First-principles data

Mn3(SCN)2S2 (space group C2/m) by r²SCAN+rVV10 => crystal density 2.78 g/cc, atomisation energy per atom 4.56 eV/atom, total density of states (TDOS) at EF 0.148 per eV per atom